Calculated properties

At the hybrid DFT (HSE06) level, a Si(Sb) center in La2YSb2 (space group #127) (on 1 of 16 sublattice sites) shows a substitution energy of 1.1 eV.

According to hybrid DFT (HSE06), Ni7PtSn8 (space group #164) (remark: doubtful: it includes the strain energy of another functional's geometry) has an energy of mixing from PtSn and NiSn in the P63/mmc structure of -1.490 meV/atom.

According to DFT (r2SCAN), the (10-10) face of BaMgAu (space group #189) (14.0 Å thick layer) has a surface energy of 0.6 J/m2.

According to r2SCAN+D3(BJ)-ATM, a neutral v(Si) center in Ti8PdSi2Sb4 (space group #5) (supercell of 30 atoms) has a density of states within about 0.4 eV of the Fermi level of 0.918 states/eV per atom.